DFT results

Crystal; Symmetry; System; Functional; Remark; Result
L12 Co3Ta; -; -; EAM (force field); -; "Voigt–Reuss–Hill shear modulus 81.36 GPa; Hill-averaged Young's modulus 217.8 GPa; elastic stiffness constant C11 289.9 GPa; elastic stiffness constant C12 193.0 GPa; elastic stiffness constant C44 115.2 GPa"
Co2Mn3Ni7; P2/m, No. 10; -; MACE-MPA-0 (machine-learned potential); without LO-TO splitting; ω_max(Γ) 264 cm^-1
CoFeLi2P2; P-4m2, No. 115; (001) biaxial strain, ε = +0.5%; GGA-PBE; -; "unit cell dimension a 3.692 Å; c 5.819 Å; D_calc 3.991 g cm⁻³; mean NN distance 2.342 Å; shortest bond length from Li to its first coordination sphere 2.594 Å; longest Li bond length in the first coordination shell 2.723 Å"
Ti2CoCu; P4/mmm; -; GGA-PBEsol; -; wavenumber of the lowest-lying optical phonon at the Brillouin zone centre (negative if imaginary) -60.63 cm^-1
Ge2Si; P3m1, No. 156; uniaxial [11-20] strain of +2%; GGA-PBEsol; -; theoretical E_gap 0.00 eV
Ge4NiPdPt2; Pm, No. 6; -; PET-OMat-S (machine-learned potential); -; cell volume per atom 16.0 Å^3/atom
CoInO3; Pm-3m, No. 221; -; GGA-PBEsol; -; magnetization M 0.29 μB/atom
C40 NbSi2; P6_422, No. 181; uniaxial [1-100] strain of +1.5%; GGA-PBEsol; -; mean transverse strain ε_trans -0.227 %
Sc4InAlN6; C2/m; +2% uniaxial strain along [001], other dimensions held; r²SCAN; -; ε(0) 49.1
ordered Zr0.5Ti0.5Cl4; P2, No. 3; -; HSE; -; theoretical Eg^dir 3.787 eV
HgSiNP; P3m1; -; GGA-PBE; -; wavenumber of the lowest-lying optical phonon at the Brillouin zone centre (negative if imaginary) 63.16 cm^-1
ordered In0.5Ga0.5P; Pmn2_1, No. 31; -; LDA; -; "D_calc 4.651 g cm⁻³; mean NN distance 2.377 Å; unit cell dimension a 3.944 Å; lattice constant b 6.879 Å; c 6.488 Å; mean P-site bond distance (CN = 4) 2.430 Å"
ordered Cd0.5Zn0.5Se; P-4m2, No. 115; -; AM05; without LO-TO splitting; ω_max(Γ) 206 cm^-1
SnSi2; P3m1; -; GGA-PBEsol; -; cell volume per atom 24.5 Å^3/atom
AlGaIn2N4; P3m1, No. 156; uniaxial [0001] strain of -2.4%; GGA-PBEsol; -; "hole effective mass mh* harmonically averaged over directions 0.332 mₑ; E_strain 6.226 meV atom⁻¹; uniaxial stress σ (positive in tension) -6.063 GPa"
Cl2FeP2Ta; P-6m2, No. 187; -; GGA-PBE; -; magnetization M 0.09 μB/atom